Simulation summary

We ran r2SCAN+rVV10//rev-vdW-DF2 on atomic O adsorbed on Ru(10-15) precovered with 2.4 Me-amd per nm² (1.69 nm² cell, Me-amd: N,N'-dimethylacetamidinate) (remark: the same calculation in rev-vdW-DF2 missed its lab check on clean surfaces; the clean surface's cell may differ in width) and found that its change in adsorption energy relative to the clean surface (positive = weaker binding) is 0.16 eV.

We ran RPBE//rev-vdW-DF2 on the H adatom on Cp-covered Ir(111) (2.5 Cp nm⁻²) (slab cell with a surface area of 1.61 nm²) (remark: the same calculation in rev-vdW-DF2 missed its lab check on clean surfaces; the clean surface's cell may differ in width) and found that its change in adsorption energy relative to the clean surface (positive = weaker binding) is 0.08 eV.

We ran optB88-vdW//rev-vdW-DF2 on Rh(CH2CHCH2)3 on Rh(211) with 7.3 preadsorbed CO per nm² (slab cell with a surface area of 1.78 nm²) (remark: the same calculation in rev-vdW-DF2 missed its lab check on clean surfaces; an adsorbed state may be short-lived; it may split as it lands; it binds differently on the clean surface) and found that its change in adsorption energy relative to the clean surface (positive = weaker binding) is 1.66 eV.

When Mo(C6H6)2 on O-precovered Mo(321) (10.8 O/nm²) (slab cell with a surface area of 1.67 nm²) is calculated with RPBE//rev-vdW-DF2 (remark: the same calculation in rev-vdW-DF2 missed its lab check on clean surfaces; includes a transfer of charge that depends on the cell, and is probably overstated; an adsorbed state may be short-lived; it may split as it lands; an adsorbate's ring lies on the surface, and has nearly left its metal; it binds differently on the clean surface), the change in adsorption energy relative to the clean surface (positive = weaker binding) is 2.24 eV.